## orthorhombic CdSrNa2Sb2 (Pmc21), neutral Cd-on-Sr antisite defect, pure-element reservoirs, 24-atom supercell
SevenNet-l3i5 (machine-learned potential) results
formation energy: 2.19 eV

## orthorhombic TaVO4(100) slab (Cmmm), 9.9 Å thick film
DFT-LDA results
work function: 4.54 eV

## CuCrS2 (R3m), (11-20) surface, 3.5 Å film
DFT (PBEsol) results
work function: 4.81 eV

## AuAg3 (R-3m), (11-20) surface, 7.2 Å film
DFT-LDA results
theoretical band gap: 0.00 eV

## CdPbSSe (R3m)
DFT (PBEsol) results
lattice constant a: 4.070 Å
lattice constant c: 19.89 Å

## GeSi4 (C2/m), As substituting for Ge, 1 in 6
PET-OMat-S (machine-learned potential) results
substitution energy: 0.30 eV

## orthorhombic NiCo2Fe3 (Cmmm)
RPBE results
theoretical band gap: 0.00 eV

## triclinic WInAl5O12 (P1)
DFT (PBE) results
energy of mixing from In6WO12 and Al6WO12 in the R-3 structure: 22.40 meV/atom

## rocksalt YS(001) slab, 10.9 Å thick film
DFT-LDA results
density of states within about 0.2 eV of the Fermi level: 0.516 states/eV per atom

## rhombohedral ZnSiO3 (R32), Cu on the Zn site, 1 of 8 replaced
DFT (PBEsol) results
net spin moment of the cell: 1 μB
largest spin moment on one atom: 0.596 μB

## Ti2TaNbSi8 (Cm), neutral Si vacancy (site 2 of 6), 24-atom cell, from the pure elements
PET-MAD-S 1.6 (machine-learned potential) results
formation energy: 0.12 eV

## rhombohedral Zn4MgSSe4(11-20) slab (R3m), 8.0 Å thick film
vdW-DF-C09 results
ionization potential: 6.01 eV